Computed values

Ca2Ag intermetallic, thin (10-10)-oriented layer, thickness t ≈ 7 Å
functional: HSE06
density of states within about 0.2 eV of the Fermi level: 0.726 states/eV per atom

Ba4N2HBr (space group No. 166), neutral H-site vacancy (VH), supercell size: 32 atoms
functional: SCAN+rVV10
net spin moment of the cell: 1 μB
largest spin moment on one atom: 0.034 μB

Al3PAs2 (space group Cmc21), (010) surface, 10.3 Å film
functional: HSE06
calculated smallest direct gap: 2.471 eV

La2Au4Ag3, (001) film, about 7 Å thick (on the ordered crystal's own axes)
functional: vdW-DF3-opt1
calculated band gap: 0.0 eV